| compound | symmetry | case | functional | remark | base-10 logarithm of the mass-action constant for pair formation at 100 °C (dilute solution, concentrations per host atom) | base-10 logarithm of the mass-action constant for pair formation at 400 °C (dilute solution, concentrations per host atom) |
|---|---|---|---|---|---|---|
| cubic Mo | Im-3m | Mn_Mo + H_i defect complex, 108-site supercell | RPBE on rescaled r²SCAN geometries | not checked against measurements; the functionals find different magnetic states; only an order of magnitude, with no vibrational entropy | 4.2 | 2.6 |
| Ru | P63/mmc | C-Cl pair (interstitial C and Cl off-centre on a vacant Ru site), 96-site supercell | PBEsol on rescaled r²SCAN geometries | not checked against measurements; may include binding to the vacancy beside Cl; the interaction reaches far, so further shells and periodic images may matter; only an order of magnitude, with no vibrational entropy | 8.0 | 4.6 |